C2H7N3O2 (P-1), at 4 GPa / rVV10 / m_e* 2.92 m_0
ZrPt2SSe5 (P3m1, No. 156) / mBEEF (remark: doubtful: it includes the strain energy of another functional's geometry) / enthalpy of formation -0.76 eV per atom
antiperovskite Ba3SnO (Pm-3m, No. 221), -1.5% biaxial strain in the (001) plane / BLYP / strain energy 3.663 meV atom⁻¹ / mean in-plane stress σ_∥ (positive = tensile) -1.095 GPa
HfSn2WSe8 (P3m1, No. 156) / mBEEF (remark: doubtful: it includes the strain energy of another functional's geometry) / enthalpy of formation -0.47 eV per atom